First-principles data

G0W0 from r2SCAN (with r2SCAN's spin-orbit coupling added) gives PbZrO4 (space group P2/c) a calculated smallest direct gap from G0W0 with spin-orbit coupling of 3.54 eV and a calculated G₀W₀+SOC gap difference E_g(direct) − E_g(fundamental) of 0.15 eV.
G0W0 from r2SCAN (with r2SCAN's spin-orbit coupling added) gives triclinic Ba3Sb2O6 (space group P-1) a calculated smallest direct gap from G0W0 with spin-orbit coupling of 4.73 eV and a calculated G₀W₀+SOC gap difference E_g(direct) − E_g(fundamental) of 0.04 eV.
G0W0 from r2SCAN (with r2SCAN's spin-orbit coupling added) gives tetragonal CaLa2Te4 (space group I-42d) a calculated smallest direct gap from G0W0 with spin-orbit coupling of 1.97 eV and a calculated G₀W₀+SOC gap difference E_g(direct) − E_g(fundamental) of 0.00 eV.
G0W0 from r2SCAN (with r2SCAN's spin-orbit coupling added) gives rhombohedral germanium telluride a calculated smallest direct gap from G0W0 with spin-orbit coupling of 0.92 eV and a calculated G₀W₀+SOC gap difference E_g(direct) − E_g(fundamental) of 0.29 eV.
G0W0 from r2SCAN (with r2SCAN's spin-orbit coupling added) predicts that trigonal Cd5TeSe4 (space group P3m1) has a calculated smallest direct gap from G0W0 with spin-orbit coupling of 0.78 eV and a calculated G₀W₀+SOC gap difference E_g(direct) − E_g(fundamental) of 0.00 eV.
G0W0 from r2SCAN (with r2SCAN's spin-orbit coupling added) predicts that tetragonal KInTe2 (space group I4/mcm) has a calculated smallest direct gap from G0W0 with spin-orbit coupling of 2.40 eV and a calculated G₀W₀+SOC gap difference E_g(direct) − E_g(fundamental) of 0.36 eV.
G0W0 from r2SCAN (with r2SCAN's spin-orbit coupling added) predicts that orthorhombic Y3GaO6 (space group Cmc21) has a calculated smallest direct gap from G0W0 with spin-orbit coupling of 6.18 eV and a calculated G₀W₀+SOC gap difference E_g(direct) − E_g(fundamental) of 0.15 eV.
G0W0 from r2SCAN gives triclinic Ca(H2PO4)2·H2O (space group P-1) a calculated smallest direct gap from G0W0 with spin-orbit coupling of 9.42 eV and a calculated G₀W₀+SOC gap difference E_g(direct) − E_g(fundamental) of 0.04 eV.
G0W0 from r2SCAN (with r2SCAN's spin-orbit coupling added) gives monoclinic LiBi4Nb3O14 (space group C2/c) a calculated smallest direct gap from G0W0 with spin-orbit coupling of 4.18 eV and a calculated G₀W₀+SOC gap difference E_g(direct) − E_g(fundamental) of 0.05 eV.
G0W0 from r2SCAN gives C2F6 (space group C2/m) a calculated smallest direct gap from G0W0 with spin-orbit coupling of 14.97 eV and a calculated G₀W₀+SOC gap difference E_g(direct) − E_g(fundamental) of 0.73 eV.
G0W0 from r2SCAN (with r2SCAN's spin-orbit coupling added) predicts that monoclinic Sr2GaGeN (space group P21/m) has a calculated smallest direct gap from G0W0 with spin-orbit coupling of 1.36 eV and a calculated G₀W₀+SOC gap difference E_g(direct) − E_g(fundamental) of 0.69 eV.
G0W0 from r2SCAN (with r2SCAN's spin-orbit coupling added) predicts that cubic InAl3Sb4 (space group P-43m) has a calculated smallest direct gap from G0W0 with spin-orbit coupling of 1.48 eV and a calculated G₀W₀+SOC gap difference E_g(direct) − E_g(fundamental) of 0.02 eV.
G0W0 from r2SCAN (with r2SCAN's spin-orbit coupling added) predicts that tetragonal Ag2ZnSiTe4 (space group I-4) has a calculated smallest direct gap from G0W0 with spin-orbit coupling of 1.51 eV and a calculated G₀W₀+SOC gap difference E_g(direct) − E_g(fundamental) of 0.00 eV.